- zinc-blende BAs, antimony at the boron position, neutral charge state: HSE06 (partly with r²SCAN force constants) + T-matrix (remark: not checked against measurements; rough, as its electronic state depends on the k-points; rough, as an atom is too loosely held to be harmonic; the force constants are rough) resonance frequency for phonon scattering 1.2 THz
- 3C-SiC (F-43m), Br on C's site, charge +3: r²SCAN + T-matrix (remark: not checked against measurements; the defect's scattering is probably a little low; a weak resonance can come from the cell's size) resonance frequency for phonon scattering 5.0 THz